First-principles data

compound & symmetry & theory & magnetic moment per atom [μ_B/atom] \\
\hline
orthorhombic Nb₄SiTe₄ & #55 & PBEsol & 0.0 \\